Calculated properties

GdCrS3 (Pnma, No. 62) by r²SCAN -> Néel temperature TN 128 K, T_MFA 276 K, paramagnetic Curie–Weiss temperature 2.3 K
CaNiH3BP2O10 (C2/c, No. 15) by r2SCAN+U -> Néel temperature TN 14 K, T_MFA 28 K, paramagnetic Curie–Weiss temperature -28 K, magnon energy bandwidth 7.3 meV, maximum magnon velocity v_max 5.1 km/s, slowest magnon speed 0.38 km/s